Computed values

At the r²SCAN ΔSCF on r²SCAN+rVV10 geometries level, a C atom (in a molecule with no bond to the surface; bonded to 3 H and C; C-C 1.52 Å) of intact adsorbed Hf(NEtMe)4 on (101) surface of α-cristobalite SiO$_{2}$ with a single-silanol density of 4.9 nm⁻² (adsorbate coverage of 0.61 per nm²) (remark: not checked against measurements; at best metastable, as a reacted form is lower) shows a C 1s photoelectron peak shift on the binding-energy scale, taking C bonded to 3 H and one C in vapor-phase TEMAH as zero of 0.31 eV, an initial-state part of the C 1s shift (relative to C bonded to 3 H and C in gaseous Hf(NEtMe)4) of 0.85 eV and a final-state (screening) part of the C 1s shift (relative to C bonded to 3 H and C in gaseous Hf(NEtMe)4) of -0.54 eV.
At the r²SCAN ΔSCF on r²SCAN+rVV10 geometries level, a C atom (bonded to H and 2 C, and to Ir of the surface; one of 2 alike) of intact adsorbed pyrrole on bare Ir(111) (coverage 0.98 per nm²) (remark: not checked against measurements) shows a core-level C 1s binding-energy shift (relative to C bonded to H and 2 C in gaseous pyrrole, after adding the adsorbate-free surface's work function) of 0.23 eV, an initial-state part of the C 1s shift (relative to C bonded to H and 2 C in gaseous pyrrole, after adding the adsorbate-free surface's work function) of 3.32 eV and a final-state (screening) part of the C 1s shift (relative to C bonded to H and 2 C in gaseous pyrrole, after adding the adsorbate-free surface's work function) of -3.09 eV.
At the HSE06 ΔSCF on r²SCAN+rVV10 geometries level, a C atom (in C4H12NSi; bonded to 3 H and Si; one of 2 alike) of reacted SiMe3(NMe2) (split into C4H12NSi (on Ga and N) and CH3 (on Ga)) on bare GaN (10-10) substrate (adsorbate coverage of 1.01 per nm²) (remark: not checked against measurements; other products may be lower) shows a C 1s BE shift referenced to C attached to 3 H and one Si in TMSDMA vapor of -0.37 eV.
At the r²SCAN ΔSCF on r²SCAN+rVV10 geometries level, a C atom (bonded to 3 H and N) of intact adsorbed MeNH2 on bare Ru(0001) (coverage 0.99 per nm²) (remark: not checked against measurements) shows a core-level C 1s binding-energy shift (relative to C bonded to 3 H and N in gaseous MeNH2, after adding the adsorbate-free surface's work function) of -0.86 eV, an initial-state part of the C 1s shift (relative to C bonded to 3 H and N in gaseous MeNH2, after adding the adsorbate-free surface's work function) of 1.79 eV and a final-state (screening) part of the C 1s shift (relative to C bonded to 3 H and N in gaseous MeNH2, after adding the adsorbate-free surface's work function) of -2.65 eV.
At the HSE06 ΔSCF on r²SCAN+rVV10 geometries level, a C atom (bonded to 3 H and Si; one of 3 alike) of intact adsorbed SiMe3(OH) on clean (100) surface of silicon with p(2×2) ordering of buckled dimers (adsorbate coverage of 0.85 per nm²) (remark: not checked against measurements; at best metastable, as a reacted form is lower) shows a core-level C 1s binding-energy shift (relative to C bonded to 3 H and Si in gaseous SiMe3(OH)) of -0.13 eV.
According to r²SCAN ΔSCF on r²SCAN+rVV10 geometries, a C atom (bonded to 2 H, C and Zn, and to Mo of the surface) of intact adsorbed ZnEt2 on pristine Mo(110) (adsorbate coverage of 0.89 per nm²) (remark: not checked against measurements; at best metastable, as a reacted form is lower) has a core-level C 1s binding-energy shift (relative to C bonded to 2 H, C and Zn in gaseous ZnEt2, after adding the adsorbate-free surface's work function) of -1.05 eV, an initial-state part of the C 1s shift (relative to C bonded to 2 H, C and Zn in gaseous ZnEt2, after adding the adsorbate-free surface's work function) of 1.67 eV and a final-state (screening) part of the C 1s shift (relative to C bonded to 2 H, C and Zn in gaseous ZnEt2, after adding the adsorbate-free surface's work function) of -2.72 eV.
According to HSE06 ΔSCF on r²SCAN+rVV10 geometries, a C atom (bonded to O and Mo; one of 5 alike) of intact adsorbed Mo(CO)6 on OH-terminated m-HfO$_{2}$(-111) (terminal OH: 2.3 nm⁻², bridging OH: 2.3 nm⁻²) (adsorbate coverage of 0.76 per nm²) (remark: not checked against measurements; a bond of the surface opens) has a core-level C 1s binding-energy shift (relative to C bonded to O and Mo in gaseous hexacarbonylmolybdenum) of -1.73 eV.
According to r²SCAN ΔSCF on r²SCAN+rVV10 geometries, a C atom (bonded to 3 H and C; one of 2 alike) of intact adsorbed acetylacetone (enol) on bare TiN (100) substrate (adsorbate coverage of 0.86 per nm²) (remark: not checked against measurements; the hole is probably overscreened in this small cell) has a core-level C 1s binding-energy shift (relative to C bonded to 3 H and C in gaseous Hacac, 1.49 Å from its heavy neighbour, after adding the adsorbate-free surface's work function) of -3.16 eV and a final-state (screening) part of the C 1s shift (relative to C bonded to 3 H and C in gaseous Hacac, 1.49 Å from its heavy neighbour, after adding the adsorbate-free surface's work function) of -2.03 eV.
According to HSE06 ΔSCF on r²SCAN+rVV10 geometries, a C atom (bonded to H and 2 C) of intact adsorbed aniline on pristine (0001) facet of β-phase Si$_{3}$N$_{4}$ (adsorbate coverage of 0.67 per nm²) (remark: not checked against measurements; the surface is metastable, as it has a lower form) has a core-level C 1s binding-energy shift (relative to C bonded to H and 2 C in gaseous aniline, 1.39 and 1.40 Å from its heavy neighbours) of 0.75 eV.
At the RPBE ΔSCF on r²SCAN+rVV10 geometries level, a C atom (in C6H18N3Sn; bonded to 3 H and N; C-N 1.44 Å; one of 5 alike) of reacted Sn(NMe2)4 (split into C6H18N3Sn (on Al and Ru) and C2H6N (on Al and Ru)) on bare RuAl(110) (coverage 1.00 per nm²) (remark: not checked against measurements; other products may be lower) shows a C 1s binding energy shift with respect to C bound to 3 H and one N in gas-phase TDMASn after adding the work function of the adsorbate-free surface of -1.24 eV.
At the r²SCAN ΔSCF on r²SCAN+rVV10 geometries level, a C atom (in C3H9OSi; bonded to 3 H and O) of reacted SiMe3(OMe) (split into C3H9OSi (on Al and O) and CH3 (on Al)) on bare (0001) surface of α-Al$_{2}$O$_{3}$ (adsorbate coverage of 0.73 per nm²) (remark: not checked against measurements; other products may be lower) shows a core-level C 1s binding-energy shift (relative to C bonded to 3 H and O in gaseous SiMe3(OMe)) of 0.10 eV, an initial-state part of the C 1s shift (relative to C bonded to 3 H and O in gaseous SiMe3(OMe)) of 1.04 eV and a final-state (screening) part of the C 1s shift (relative to C bonded to 3 H and O in gaseous SiMe3(OMe)) of -0.94 eV.
At the r²SCAN ΔSCF on r²SCAN+rVV10 geometries level, a C atom (bonded to H, 2 C and Mg; one of 2 alike) of intact adsorbed MgCp2 on bare a-InGaZnO$_{4}$ (adsorbate coverage of 0.86 per nm²) (remark: not checked against measurements; one small patch, and a learned potential made the glass; partly dissociated, with a bond stretched by over 18%; at best metastable, as a reacted form is lower) shows a C 1s XPS chemical shift vs. C bonded to H, 2 C and Mg in gaseous Cp2Mg of -0.40 eV, an initial-state part of the C 1s shift (relative to C bonded to H, 2 C and Mg in gaseous MgCp2) of 0.84 eV and a final-state (screening) part of the C 1s shift (relative to C bonded to H, 2 C and Mg in gaseous MgCp2) of -1.24 eV.